Relaxed structures from a DFT study of these cases:
- a 2-atom Mg cluster on monolayer 1T-PtSe2
- a single Mg adatom on monolayer 1T-PtSe2
- a 3-atom Mg cluster on monolayer 1T-PtSe2
- a 4-atom Mg cluster on monolayer 1T-PtSe2
- a 5-atom Mg cluster on monolayer 1T-PtSe2
- a 6-atom Mg cluster on monolayer 1T-PtSe2

They can include metastable forms and reference structures, such as a clean host or a free molecule. Learned potentials proposed many of the starting structures, and made any amorphous part.

A slab (Mg4Pt16Se32, net moment 1 μB), relaxed in r2SCAN+rVV10:
52
Lattice="14.7368 0 0 7.3684 12.7624 0 0 0 21.2" pbc="T T F"
Se 16.24 11.503 1.712
Se 11.005 8.481 1.949
Se 14.721 8.458 1.9
Se 12.843 11.71 1.899
Se 3.682 2.109 1.997
Se 7.374 2.115 1.96
Se 5.529 5.319 1.972
Se 9.222 5.31 1.996
Se 12.875 5.328 1.994
Se 16.562 5.325 1.997
Se 7.367 8.522 1.996
Se 18.413 8.52 1.96
Se 9.21 11.676 1.994
Se 11.148 2.106 2.113
Se 14.74 2.129 2.135
Se 20.293 11.792 2.113
Pt 16.506 9.543 3.238
Pt 12.878 9.562 3.228
Pt 14.676 12.714 3.239
Pt 18.339 12.715 3.249
Pt 5.536 3.185 3.295
Pt 9.216 3.184 3.324
Pt 7.366 6.38 3.306
Pt 11.047 6.403 3.319
Pt 14.719 6.409 3.307
Pt 18.421 6.393 3.296
Pt 9.226 9.556 3.319
Pt 20.26 9.58 3.324
Pt 11.068 12.733 3.307
Pt 1.879 3.212 3.38
Pt 0.04 0.027 3.452
Pt 12.938 3.212 3.452
Se 9.13 1.011 4.588
Se 5.534 1.058 4.631
Se 3.734 4.283 4.641
Se 7.359 4.251 4.621
Se 5.519 7.438 4.621
Se 12.89 7.47 4.623
Se 16.577 7.454 4.631
Se 11.072 10.619 4.623
Se 14.692 10.609 4.559
Se 18.335 10.592 4.588
Se 11.032 4.312 4.717
Se 9.2 7.439 4.654
Se 7.408 10.589 4.717
Se 1.982 1.054 4.756
Se 14.799 4.38 4.756
Se 13.289 1.291 5.181
Mg 11.152 0.058 5.945
Mg 12.91 3.682 6.448
Mg 7.804 12.529 6.449
Mg 13.116 1.19 8.021

A slab (Mg4Pt16Se32, net moment 0.9 μB), relaxed in r2SCAN+rVV10:
52
Lattice="14.7368 0 0 7.3684 12.7624 0 0 0 21.2" pbc="T T F"
Se 3.685 2.131 1.943
Se 5.523 5.316 1.943
Se 16.583 5.316 1.943
Se 7.373 2.124 1.979
Se 11.053 2.136 1.998
Se 14.733 2.125 1.978
Se 9.143 5.322 2.003
Se 12.966 5.319 2
Se 7.338 8.448 2.003
Se 14.771 8.446 2.001
Se 11.052 8.508 2.011
Se 18.421 8.514 1.979
Se 16.57 11.694 1.999
Se 20.271 11.694 1.998
Se 9.247 11.76 2
Se 12.857 11.759 2.001
Pt 7.356 0.029 3.321
Pt 11.052 0 3.321
Pt 14.749 0.029 3.32
Pt 3.684 0.065 3.349
Pt 1.845 3.192 3.287
Pt 5.524 3.192 3.287
Pt 9.18 3.187 3.321
Pt 12.926 3.187 3.32
Pt 14.793 6.348 3.349
Pt 3.684 6.379 3.287
Pt 11.052 6.391 3.29
Pt 16.597 9.547 3.321
Pt 20.245 9.547 3.321
Pt 9.219 9.567 3.29
Pt 12.887 9.567 3.286
Pt 7.312 6.349 3.35
Se 9.213 1.062 4.65
Se 12.892 1.062 4.65
Se 11.053 4.243 4.631
Se 3.684 4.254 4.604
Se 7.359 10.642 4.632
Se 14.745 10.64 4.63
Se 18.421 10.638 4.65
Se 1.832 1.107 4.66
Se 5.536 1.106 4.661
Se 7.337 4.224 4.661
Se 14.769 4.224 4.66
Se 5.484 7.433 4.661
Se 16.621 7.432 4.661
Se 9.146 7.408 4.811
Se 12.956 7.405 4.803
Se 11.049 10.708 4.803
Mg 11.051 6.254 6.326
Mg 9.099 9.634 6.327
Mg 12.999 9.632 6.322
Mg 11.052 8.508 8.247

A slab (Mg4Pt16Se32), relaxed in r2SCAN+rVV10:
52
Lattice="14.7368 0 0 7.3684 12.7624 0 0 0 21.2" pbc="T T F"
Se 10.749 8.333 1.637
Se 14.744 2.131 1.802
Se 10.821 2.468 1.8
Se 20.442 11.327 1.802
Se 7.319 2.465 1.895
Se 9.181 5.323 1.913
Se 12.934 5.43 1.896
Se 18.688 8.297 1.897
Se 7.357 8.48 1.913
Se 9.327 11.677 1.896
Se 3.707 2.129 1.999
Se 5.461 5.28 2.03
Se 16.593 5.337 2
Se 14.879 8.623 2.127
Se 16.465 11.632 2.109
Se 13.064 11.764 2.125
Pt 11.356 0.175 2.199
Pt 12.842 3.262 3.103
Pt 7.403 12.681 3.104
Pt 11.03 6.401 3.194
Pt 9.216 9.542 3.193
Pt 12.847 9.544 3.193
Pt 16.539 3.167 3.251
Pt 7.359 6.376 3.253
Pt 14.721 6.397 3.316
Pt 11.058 12.741 3.315
Pt 5.48 3.237 3.392
Pt 9.129 3.354 3.366
Pt 3.701 6.317 3.394
Pt 5.627 9.419 3.368
Pt 7.394 0.118 3.544
Pt 16.695 9.535 3.547
Se 12.749 0.98 4.07
Mg 17.676 12.329 4.385
Se 1.757 1.036 4.536
Se 14.67 4.194 4.537
Se 9.209 7.444 4.539
Se 12.829 7.481 4.536
Se 11.051 10.56 4.535
Se 11.115 4.318 4.59
Mg 14.566 10.538 4.628
Se 7.455 10.658 4.59
Se 5.434 1.103 4.727
Se 3.564 4.184 4.728
Se 7.291 4.362 4.708
Se 5.582 7.323 4.708
Se 16.567 7.344 4.73
Se 8.982 1.477 5.15
Se 18.668 10.229 5.156
Mg 7.219 0.195 6.344
Mg 16.669 9.348 6.343
Se 14.741 10.641 7.215

A slab (Mg4Pt16Se32, net moment 0.5 μB), relaxed in PBEsol:
52
Lattice="14.8016 0 0 7.4008 12.8186 0 0 0 21.2933" pbc="T T F"
Se 16.349 11.576 1.813
Se 3.699 2.128 2.046
Se 7.393 2.11 2.012
Se 5.555 5.344 2.024
Se 9.262 5.338 2.035
Se 12.935 5.342 2.04
Se 16.644 5.344 2.046
Se 11.063 8.524 1.996
Se 14.778 8.507 1.961
Se 7.404 8.557 2.035
Se 18.476 8.552 2.012
Se 9.244 11.735 2.04
Se 12.906 11.749 1.961
Se 11.191 2.12 2.135
Se 20.383 11.836 2.135
Se 14.81 2.141 2.153
Pt 18.409 12.765 3.231
Pt 5.56 3.2 3.317
Pt 9.259 3.201 3.333
Pt 7.403 6.41 3.322
Pt 11.097 6.427 3.331
Pt 14.785 6.429 3.325
Pt 18.503 6.42 3.318
Pt 9.264 9.601 3.331
Pt 12.936 9.605 3.263
Pt 16.577 9.584 3.281
Pt 20.353 9.623 3.333
Pt 11.11 12.794 3.325
Pt 14.738 12.769 3.282
Pt 1.889 3.227 3.397
Pt 0.042 0.025 3.451
Pt 12.995 3.229 3.451
Se 9.182 1.017 4.57
Se 5.548 1.063 4.626
Se 3.756 4.305 4.639
Se 7.4 4.268 4.602
Se 5.547 7.479 4.603
Se 9.246 7.474 4.635
Se 12.945 7.494 4.614
Se 16.646 7.478 4.626
Se 18.423 10.649 4.57
Se 11.112 10.669 4.614
Se 14.753 10.654 4.581
Se 1.972 1.076 4.725
Se 11.088 4.324 4.686
Se 14.87 4.374 4.725
Se 7.438 10.645 4.686
Se 13.323 1.283 5.096
Mg 11.182 0.047 5.968
Mg 12.968 3.678 6.456
Mg 7.819 12.596 6.456
Mg 13.124 1.168 7.985

A slab (Mg4Pt16Se32), relaxed in rev-vdW-DF2:
52
Lattice="14.8747 0 0 7.4374 12.8819 0 0 0 21.3984" pbc="T T F"
Se 16.474 11.658 1.834
Se 14.861 8.559 1.941
Se 12.984 11.811 1.941
Se 3.724 2.137 2.027
Se 7.434 2.124 2.009
Se 5.581 5.369 2.018
Se 9.311 5.372 2.026
Se 12.997 5.383 2.017
Se 16.728 5.377 2.027
Se 7.448 8.598 2.026
Se 11.122 8.568 1.982
Se 18.571 8.596 2.008
Se 9.301 11.785 2.017
Se 11.227 2.13 2.107
Se 14.876 2.148 2.12
Se 20.474 11.879 2.107
Pt 5.586 3.216 3.343
Pt 7.439 6.442 3.346
Pt 14.858 6.467 3.333
Pt 18.593 6.45 3.342
Pt 16.665 9.637 3.307
Pt 13.006 9.656 3.279
Pt 14.819 12.834 3.307
Pt 18.531 12.846 3.293
Pt 11.171 12.855 3.333
Pt 0.031 0.02 3.438
Pt 1.892 3.24 3.394
Pt 9.303 3.223 3.354
Pt 13.048 3.238 3.437
Pt 11.156 6.465 3.353
Pt 9.318 9.649 3.353
Pt 5.583 9.666 3.354
Se 9.231 1.032 4.641
Se 14.827 10.707 4.635
Se 18.524 10.699 4.64
Se 5.576 1.065 4.676
Se 3.757 4.316 4.684
Se 7.435 4.292 4.662
Se 11.155 4.342 4.734
Se 5.575 7.513 4.662
Se 9.293 7.513 4.689
Se 13.017 7.542 4.66
Se 16.725 7.517 4.676
Se 7.478 10.71 4.734
Se 11.18 10.722 4.66
Se 1.959 1.07 4.752
Se 14.921 4.383 4.752
Se 13.284 1.229 5.09
Mg 18.578 12.873 6.143
Mg 13.051 3.664 6.549
Mg 7.839 12.691 6.548
Mg 13.119 1.134 8.071

A slab (Mg4Pt16Se32, net moment 0.5 μB), relaxed in PBEsol:
52
Lattice="14.8016 0 0 7.4008 12.8186 0 0 0 21.2933" pbc="T T F"
Se 3.701 2.139 1.982
Se 7.405 2.134 2.014
Se 11.102 2.144 2.05
Se 14.796 2.133 2.014
Se 5.548 5.34 1.983
Se 16.654 5.34 1.983
Se 18.502 8.552 2.015
Se 16.645 11.746 2.049
Se 20.358 11.747 2.05
Se 9.197 5.346 2.052
Se 13.005 5.345 2.052
Se 7.378 8.497 2.052
Se 11.101 8.546 2.062
Se 14.825 8.497 2.052
Se 9.281 11.795 2.052
Se 12.921 11.795 2.052
Pt 7.389 0.027 3.339
Pt 11.1 0 3.343
Pt 14.814 0.027 3.34
Pt 1.85 3.205 3.294
Pt 5.55 3.205 3.296
Pt 9.222 3.202 3.339
Pt 12.981 3.202 3.341
Pt 3.701 6.409 3.295
Pt 11.101 6.411 3.321
Pt 9.252 9.613 3.321
Pt 12.95 9.613 3.32
Pt 16.669 9.59 3.341
Pt 20.335 9.59 3.339
Pt 3.7 0.058 3.361
Pt 7.35 6.38 3.362
Pt 14.852 6.38 3.362
Se 1.844 1.112 4.642
Se 5.558 1.111 4.641
Se 9.249 1.069 4.638
Se 12.952 1.068 4.637
Se 7.367 4.245 4.642
Se 14.837 4.245 4.642
Se 3.7 4.273 4.579
Se 11.101 4.257 4.63
Se 5.509 7.462 4.642
Se 16.693 7.461 4.642
Se 7.387 10.69 4.63
Se 14.815 10.69 4.629
Se 18.503 10.681 4.637
Se 9.199 7.447 4.757
Se 13.003 7.447 4.756
Se 11.101 10.743 4.756
Mg 11.101 6.288 6.354
Mg 9.146 9.675 6.354
Mg 13.056 9.675 6.354
Mg 11.102 8.546 8.234

A slab (Mg4Pt16Se32, net moment 0.5 μB), relaxed in rev-vdW-DF2:
52
Lattice="14.8747 0 0 7.4374 12.8819 0 0 0 21.3984" pbc="T T F"
Se 7.442 2.144 1.999
Se 14.871 2.144 1.999
Se 3.719 2.151 1.97
Se 11.156 2.153 2.032
Se 5.574 5.365 1.97
Se 9.242 5.371 2.036
Se 13.071 5.37 2.036
Se 16.737 5.366 1.97
Se 7.413 8.539 2.036
Se 14.899 8.538 2.036
Se 18.593 8.593 1.999
Se 16.728 11.805 2.032
Se 20.459 11.805 2.032
Se 9.327 11.855 2.036
Se 12.985 11.855 2.036
Se 11.156 8.588 2.051
Pt 1.86 3.221 3.315
Pt 5.578 3.221 3.315
Pt 3.719 6.441 3.315
Pt 11.156 6.443 3.338
Pt 9.298 9.66 3.338
Pt 13.014 9.661 3.338
Pt 7.425 0.029 3.353
Pt 11.156 0 3.358
Pt 14.887 0.029 3.353
Pt 3.719 0.059 3.377
Pt 9.265 3.217 3.353
Pt 13.047 3.216 3.353
Pt 7.386 6.411 3.376
Pt 14.926 6.411 3.377
Pt 16.753 9.636 3.353
Pt 20.434 9.636 3.353
Se 3.719 4.294 4.63
Se 1.853 1.117 4.69
Se 5.585 1.117 4.69
Se 9.295 1.075 4.684
Se 13.017 1.074 4.685
Se 7.404 4.267 4.689
Se 11.156 4.272 4.677
Se 14.908 4.267 4.69
Se 5.537 7.499 4.69
Se 16.775 7.498 4.69
Se 7.418 10.746 4.678
Se 14.895 10.746 4.677
Se 18.593 10.733 4.684
Se 9.247 7.486 4.811
Se 13.065 7.486 4.81
Se 11.156 10.792 4.81
Mg 11.156 6.294 6.412
Mg 9.17 9.735 6.412
Mg 13.143 9.735 6.413
Mg 11.156 8.587 8.293

A slab (Mg5Pt16Se32), relaxed in r2SCAN+rVV10:
53
Lattice="14.7368 0 0 7.3684 12.7624 0 0 0 21.2" pbc="T T F"
Se 7.324 2.485 1.706
Se 11.067 2.5 1.711
Se 9.247 5.441 1.832
Se 5.525 5.328 1.912
Se 7.397 8.544 1.9
Se 3.665 2.105 2.001
Se 14.708 2.103 2.017
Se 12.906 5.333 1.978
Se 16.557 5.303 2.017
Se 11.123 8.573 1.991
Se 9.195 11.737 2.038
Se 14.752 8.528 2.12
Se 18.489 8.482 2.052
Se 12.932 11.642 2.107
Se 16.561 11.578 2.144
Se 20.201 11.637 2.093
Pt 9.197 3.336 3.135
Pt 7.368 0.079 3.234
Pt 11.015 0.061 3.223
Pt 7.383 6.41 3.208
Pt 1.826 3.163 3.337
Pt 5.522 3.243 3.263
Pt 12.864 3.231 3.292
Pt 3.716 6.331 3.32
Pt 11.041 6.414 3.265
Pt 9.216 9.593 3.302
Pt 14.72 6.336 3.364
Pt 5.605 9.492 3.372
Pt 11.044 12.745 3.358
Pt 22.078 12.74 3.362
Pt 12.89 9.545 3.461
Pt 16.593 9.477 3.496
Se 9.184 1.265 4.455
Se 7.376 4.306 4.545
Se 5.524 1.142 4.611
Se 12.816 1.091 4.619
Se 11.006 4.294 4.569
Se 9.193 7.451 4.571
Se 1.826 1.056 4.673
Se 3.683 4.218 4.657
Se 14.717 4.205 4.678
Se 5.57 7.339 4.655
Se 7.404 10.613 4.68
Se 11.016 10.634 4.71
Se 16.588 7.293 4.793
Se 12.891 7.372 4.755
Se 18.555 10.171 5.02
Se 14.711 10.331 5.028
Mg 18.148 12.499 5.918
Mg 14.765 12.751 6.026
Mg 14.723 8.27 6.553
Mg 17.75 8.555 6.835
Mg 16.018 10.8 7.745

A slab (Mg5Pt16Se32), relaxed in r2SCAN+rVV10:
53
Lattice="14.7368 0 0 7.3684 12.7624 0 0 0 21.2" pbc="T T F"
Se 5.059 5.036 1.659
Se 17.943 8.244 1.659
Se 7.326 2.112 1.924
Se 11.08 2.143 1.878
Se 16.455 5.246 1.924
Se 16.545 11.669 1.924
Se 3.636 2.059 2.048
Se 14.748 2.109 1.98
Se 12.885 5.336 1.98
Se 9.352 5.393 1.96
Se 14.654 8.501 2.047
Se 7.585 8.633 2.011
Se 20.399 11.784 1.96
Se 12.834 11.664 2.13
Se 11.028 8.549 2.242
Se 9.233 11.657 2.242
Pt 7.42 6.399 3.033
Pt 5.567 9.607 3.033
Pt 11.073 0.032 3.196
Pt 9.249 3.192 3.195
Pt 18.284 6.302 3.168
Pt 7.379 0.006 3.303
Pt 5.479 3.161 3.266
Pt 12.878 3.181 3.272
Pt 16.532 3.173 3.344
Pt 14.698 6.35 3.345
Pt 16.53 9.545 3.266
Pt 14.77 0.061 3.442
Pt 11.122 6.379 3.442
Pt 3.689 0.022 3.501
Pt 12.916 9.565 3.5
Pt 9.243 9.591 3.635
Se 5.538 7.451 4.214
Se 7.363 4.297 4.387
Se 18.456 10.609 4.387
Se 9.241 1.081 4.551
Se 12.835 1.095 4.616
Se 11.05 4.186 4.617
Se 14.692 4.228 4.649
Se 5.612 1.103 4.709
Se 3.676 4.244 4.671
Se 16.566 7.443 4.671
Se 14.813 10.691 4.709
Se 1.856 1.136 4.796
Se 12.964 7.421 4.796
Se 11.148 10.69 4.976
Se 9.559 7.473 5.183
Se 7.567 10.923 5.184
Mg 7.401 6.346 5.923
Mg 20.249 9.614 5.923
Mg 3.981 6.555 6.136
Mg 9.23 9.584 6.511
Mg 5.992 7.711 8.023

A slab (Mg5Pt16Se32, net moment 1 μB), relaxed in r2SCAN+rVV10:
53
Lattice="14.7368 0 0 7.3684 12.7624 0 0 0 21.2" pbc="T T F"
Se 11.347 8.343 1.757
Se 12.894 5.3 1.902
Se 16.614 5.298 1.926
Se 14.756 8.524 1.905
Se 3.68 2.119 1.981
Se 7.38 2.121 1.991
Se 11.075 2.176 1.99
Se 14.725 2.167 1.975
Se 5.533 5.327 1.984
Se 9.226 5.32 1.975
Se 18.379 8.498 1.984
Se 12.905 11.684 1.978
Se 16.569 11.663 2.013
Se 7.364 8.585 2.098
Se 9.143 11.663 2.096
Se 20.261 11.692 2.114
Pt 14.745 6.378 3.224
Pt 9.32 9.509 3.242
Pt 11.034 0.012 3.345
Pt 5.529 3.188 3.303
Pt 9.216 3.204 3.318
Pt 16.577 3.22 3.295
Pt 12.902 3.251 3.305
Pt 7.38 6.383 3.321
Pt 11.111 6.363 3.265
Pt 18.395 6.366 3.299
Pt 12.943 9.532 3.269
Pt 16.533 9.535 3.317
Pt 11.056 12.752 3.32
Pt 14.731 12.753 3.322
Pt 14.697 0.035 3.408
Pt 20.212 9.586 3.417
Se 5.53 1.067 4.63
Se 9.198 1.075 4.645
Se 3.687 4.25 4.633
Se 7.368 4.247 4.632
Se 11.053 4.277 4.649
Se 14.752 4.294 4.615
Se 9.285 7.407 4.623
Se 12.932 7.423 4.585
Se 16.549 7.408 4.619
Se 11.123 10.589 4.624
Se 1.868 1.137 4.672
Se 5.48 7.381 4.676
Se 14.718 10.627 4.657
Se 12.867 1.205 4.811
Se 18.29 10.557 4.846
Se 7.069 10.808 5.069
Mg 9.096 9.638 6.031
Mg 14.844 0.473 6.429
Mg 19.912 9.221 6.45
Mg 19.342 12.222 6.728
Mg 6.97 10.87 7.992

A slab (Mg5Pt16Se32, net moment 1 μB), relaxed in r2SCAN+rVV10:
53
Lattice="14.7368 0 0 7.3684 12.7624 0 0 0 21.2" pbc="T T F"
Se 5.242 5.154 1.765
Se 3.687 2.105 1.907
Se 14.704 2.108 1.925
Se 16.56 5.331 1.908
Se 7.351 2.126 1.98
Se 11.049 2.135 1.981
Se 12.941 5.309 1.977
Se 14.759 8.47 2.006
Se 18.412 8.494 1.98
Se 9.225 11.744 1.976
Se 12.872 11.735 2.006
Se 16.567 11.692 1.995
Se 20.268 11.691 1.981
Se 9.212 5.391 2.093
Se 7.433 8.473 2.092
Se 11.05 8.507 2.107
Pt 16.572 3.187 3.227
Pt 7.259 6.318 3.238
Pt 7.363 0.011 3.324
Pt 14.739 0.031 3.295
Pt 3.677 0.06 3.314
Pt 5.468 3.171 3.27
Pt 9.2 3.191 3.32
Pt 12.922 3.177 3.295
Pt 14.785 6.345 3.315
Pt 18.375 6.34 3.27
Pt 5.522 9.562 3.32
Pt 12.911 9.581 3.344
Pt 16.586 9.561 3.325
Pt 18.419 12.761 3.303
Pt 11.101 6.396 3.405
Pt 9.247 9.606 3.405
Se 1.826 1.105 4.618
Se 9.213 1.057 4.633
Se 12.892 1.062 4.632
Se 3.648 4.233 4.589
Se 7.295 4.218 4.625
Se 14.764 4.219 4.619
Se 5.458 7.399 4.625
Se 14.747 10.641 4.649
Se 18.418 10.641 4.633
Se 5.527 1.086 4.657
Se 11.101 4.192 4.67
Se 16.599 7.434 4.658
Se 7.34 10.708 4.67
Se 13.024 7.385 4.822
Se 11.065 10.779 4.821
Se 9.502 7.614 5.061
Mg 7.481 6.445 6.037
Mg 11.397 6.045 6.432
Mg 9.093 10.041 6.432
Mg 11.976 9.044 6.734
Mg 9.614 7.677 7.991

A slab (Mg5Pt16Se32), relaxed in r2SCAN+rVV10:
53
Lattice="14.7368 0 0 7.3684 12.7624 0 0 0 21.2" pbc="T T F"
Se 5.046 5.015 1.62
Se 17.918 8.244 1.62
Se 7.328 2.109 1.919
Se 11.078 2.141 1.875
Se 16.441 5.237 1.895
Se 16.543 11.672 1.92
Se 3.639 2.038 2.046
Se 14.75 2.088 1.976
Se 12.868 5.349 1.976
Se 9.349 5.41 1.977
Se 14.637 8.515 2.046
Se 20.413 11.772 1.977
Se 7.59 8.636 2.052
Se 12.835 11.664 2.148
Se 11.018 8.56 2.27
Se 9.237 11.643 2.269
Pt 18.276 6.297 3.122
Pt 7.418 6.399 3.058
Pt 5.566 9.606 3.058
Pt 11.077 0.026 3.189
Pt 9.246 3.199 3.189
Pt 7.382 0.008 3.31
Pt 5.477 3.158 3.251
Pt 12.882 3.184 3.256
Pt 16.534 3.173 3.323
Pt 14.699 6.352 3.323
Pt 16.526 9.545 3.252
Pt 3.691 0.018 3.52
Pt 0.038 0.062 3.456
Pt 11.125 6.383 3.455
Pt 12.914 9.569 3.521
Pt 9.244 9.591 3.678
Se 5.514 7.437 4.195
Se 7.356 4.291 4.383
Se 18.447 10.606 4.383
Se 9.247 1.085 4.543
Se 12.834 1.101 4.609
Se 11.054 4.183 4.609
Se 14.697 4.231 4.628
Se 3.674 4.258 4.637
Se 16.577 7.434 4.637
Se 5.616 1.111 4.714
Se 14.823 10.69 4.714
Se 1.86 1.157 4.798
Se 12.985 7.413 4.798
Se 11.156 10.695 5.004
Se 9.583 7.478 5.214
Se 7.583 10.941 5.215
Mg 7.41 6.358 5.93
Mg 20.263 9.619 5.929
Mg 3.971 6.548 6.168
Mg 9.232 9.584 6.568
Mg 6.001 7.718 8.031

A slab (Mg5Pt16Se32), relaxed in r2SCAN+rVV10:
53
Lattice="14.7368 0 0 7.3684 12.7624 0 0 0 21.2" pbc="T T F"
Se 15.151 1.918 1.634
Se 20.648 11.444 1.637
Se 3.718 2.116 1.948
Se 9.352 11.616 1.853
Se 5.522 5.321 2.015
Se 16.556 5.322 1.97
Se 7.396 8.486 1.951
Se 11.085 8.466 1.962
Se 14.76 8.495 2.022
Se 18.405 8.526 1.972
Se 12.949 11.692 1.962
Se 12.794 5.329 2.088
Se 16.519 11.779 2.089
Se 7.386 2.122 2.152
Se 10.886 2.222 2.157
Se 9.224 5.306 2.153
Pt 7.522 12.673 3.098
Pt 11.089 0 3.185
Pt 1.881 3.146 3.242
Pt 12.913 3.158 3.182
Pt 5.583 9.56 3.245
Pt 14.714 6.383 3.333
Pt 18.392 6.397 3.307
Pt 9.246 9.563 3.264
Pt 12.918 9.559 3.312
Pt 16.565 9.591 3.335
Pt 11.079 12.736 3.261
Pt 5.469 3.2 3.36
Pt 7.331 6.426 3.362
Pt 11.027 6.443 3.446
Pt 14.671 12.755 3.446
Pt 9.123 3.241 3.606
Se 13.058 0.97 4.348
Se 14.75 4.176 4.547
Se 1.86 1.027 4.553
Se 16.575 7.446 4.645
Se 7.408 10.639 4.556
Se 11.067 10.628 4.599
Se 18.494 10.663 4.551
Se 5.438 1.1 4.739
Se 3.618 4.281 4.654
Se 5.469 7.487 4.657
Se 9.135 7.503 4.742
Se 12.922 7.479 4.698
Se 14.72 10.596 4.699
Se 7.189 4.359 4.845
Se 8.804 1.151 5.121
Se 10.774 4.564 5.121
Mg 11.039 0.189 5.936
Mg 12.726 3.111 5.931
Mg 7.33 2.467 6.733
Mg 8.897 5.196 6.726
Mg 10.254 2.599 7.645

A slab (Mg5Pt16Se32), relaxed in r2SCAN+rVV10:
53
Lattice="14.7368 0 0 7.3684 12.7624 0 0 0 21.2" pbc="T T F"
Se 18.678 8.252 1.598
Se 8.85 11.581 1.622
Se 7.246 2.297 1.677
Se 9.202 5.348 1.72
Se 10.826 8.361 1.684
Se 7.347 8.562 1.688
Se 10.986 2.024 1.847
Se 5.387 5.4 1.76
Se 20.247 11.705 1.818
Se 14.681 2.128 1.87
Se 12.864 5.323 1.879
Se 16.496 5.324 1.928
Se 3.657 2.044 1.977
Se 14.7 8.63 2.114
Se 16.487 11.669 2.108
Se 13.199 11.902 2.441
Pt 9.102 3.15 3.013
Pt 7.33 6.41 2.978
Pt 5.463 3.285 3.078
Pt 10.949 6.345 3.148
Pt 5.541 9.529 3.056
Pt 9.124 9.571 3.073
Pt 12.825 3.158 3.168
Pt 16.517 3.165 3.219
Pt 18.394 6.343 3.204
Pt 18.368 12.732 3.23
Pt 22.035 12.758 3.174
Pt 14.668 6.374 3.275
Pt 3.745 0.06 3.419
Pt 12.828 9.629 3.385
Pt 16.571 9.575 3.414
Pt 7.909 0.441 3.571
Se 7.332 4.342 4.344
Se 5.56 7.432 4.41
Se 9.107 7.438 4.4
Se 1.774 1.018 4.501
Se 12.832 1.076 4.544
Se 10.937 4.144 4.499
Se 3.652 4.202 4.538
Se 14.645 4.211 4.528
Se 7.321 10.62 4.457
Se 12.723 7.376 4.574
Se 16.583 7.366 4.641
Se 10.878 10.624 4.57
Se 18.558 10.562 4.552
Mg 14.643 9.127 5.121
Mg 13.15 11.975 5.091
Mg 9.397 1.942 5.368
Mg 16.443 11.684 5.451
Se 6.631 1.57 5.613
Se 14.41 10.703 7.023
Se 10.097 0.533 7.302
Mg 7.677 0.337 7.565

A slab (Mg5Pt16Se32), relaxed in PBEsol:
53
Lattice="14.8016 0 0 7.4008 12.8186 0 0 0 21.2933" pbc="T T F"
Se 5.291 5.191 1.849
Se 3.696 2.126 1.956
Se 7.369 2.129 2.03
Se 11.098 2.146 2.029
Se 14.776 2.122 1.97
Se 12.976 5.341 2.026
Se 16.64 5.342 1.956
Se 18.48 8.522 2.03
Se 20.359 11.743 2.029
Se 9.264 11.772 2.027
Se 9.256 5.405 2.121
Se 7.459 8.518 2.122
Se 11.099 8.545 2.131
Se 14.816 8.531 2.056
Se 16.641 11.744 2.051
Se 12.946 11.77 2.056
Pt 7.286 6.343 3.223
Pt 3.695 0.046 3.322
Pt 11.103 0.001 3.321
Pt 14.805 0.028 3.311
Pt 5.488 3.183 3.304
Pt 9.239 3.203 3.334
Pt 12.978 3.193 3.31
Pt 16.644 3.2 3.254
Pt 14.838 6.381 3.321
Pt 18.451 6.366 3.304
Pt 20.345 9.605 3.334
Pt 7.398 0.01 3.353
Pt 11.151 6.425 3.417
Pt 9.289 9.649 3.418
Pt 12.971 9.625 3.374
Pt 16.659 9.607 3.353
Se 1.842 1.094 4.605
Se 5.543 1.082 4.646
Se 9.258 1.069 4.622
Se 12.954 1.07 4.615
Se 3.657 4.248 4.595
Se 7.331 4.248 4.599
Se 14.82 4.253 4.604
Se 5.494 7.429 4.599
Se 16.659 7.464 4.646
Se 18.505 10.688 4.622
Se 11.147 4.225 4.651
Se 7.382 10.746 4.651
Se 14.818 10.692 4.659
Se 13.066 7.467 4.762
Se 11.149 10.786 4.763
Se 9.528 7.636 5.001
Mg 7.492 6.463 6.067
Mg 11.452 6.104 6.434
Mg 9.16 10.068 6.433
Mg 12.056 9.097 6.819
Mg 9.623 7.691 7.974

A slab (Mg5Pt16Se32), relaxed in rev-vdW-DF2:
53
Lattice="14.8747 0 0 7.4374 12.8819 0 0 0 21.3984" pbc="T T F"
Se 5.295 5.204 1.804
Se 3.704 2.128 1.931
Se 16.71 5.364 1.932
Se 7.406 2.141 2.003
Se 14.84 2.127 1.965
Se 11.158 2.161 2.022
Se 13.034 5.368 2.022
Se 14.888 8.576 2.033
Se 18.573 8.564 2.003
Se 9.306 11.824 2.022
Se 13.012 11.825 2.033
Se 16.732 11.807 2.03
Se 20.466 11.803 2.023
Se 9.305 5.435 2.113
Se 7.5 8.562 2.113
Se 11.145 8.581 2.128
Pt 7.324 6.375 3.233
Pt 3.714 0.042 3.334
Pt 11.161 0.003 3.343
Pt 14.88 0.025 3.34
Pt 5.508 3.196 3.299
Pt 9.286 3.22 3.348
Pt 13.04 3.212 3.34
Pt 16.723 3.214 3.268
Pt 14.908 6.416 3.336
Pt 18.537 6.393 3.3
Pt 5.572 9.653 3.348
Pt 7.438 0.013 3.358
Pt 11.201 6.461 3.45
Pt 9.337 9.69 3.449
Pt 13.04 9.676 3.383
Pt 16.746 9.656 3.358
Se 3.672 4.267 4.627
Se 7.359 4.263 4.635
Se 5.512 7.462 4.635
Se 1.858 1.102 4.655
Se 5.573 1.09 4.682
Se 9.301 1.075 4.667
Se 13.019 1.076 4.675
Se 11.202 4.249 4.72
Se 14.898 4.278 4.655
Se 16.746 7.502 4.683
Se 18.596 10.738 4.668
Se 7.422 10.796 4.72
Se 14.901 10.75 4.696
Se 13.137 7.526 4.812
Se 11.226 10.835 4.811
Se 9.579 7.677 5.113
Mg 7.501 6.476 6.106
Mg 11.567 6.139 6.511
Mg 9.243 10.167 6.511
Mg 12.22 9.205 6.975
Mg 9.687 7.738 8.022
